formula, case, theory, remark, "binding energy of the Ti 2p3/2 photoemission line (zero at the Fermi level, calibrated using one measured line) [eV]"
clean C54 TiSi2(001) surface, "surface Ti atom (bonded to 7 Si, and to O and C of the adsorbate; level with the adsorbate-free surface's top heavy atom) beside reacted Mo(CO)6 (split into C6MoO5 (on Si and Ti) and O (on Si and Ti)), at a coverage of 0.64/nm²", PBEsol ΔSCF on r²SCAN+rVV10 geometries, "its lab check passed, but had no case like this; the thin slab distorts; the surface is metastable, as it has a lower form; its calibration, in a metal, may not carry over; other products may be lower", 454.00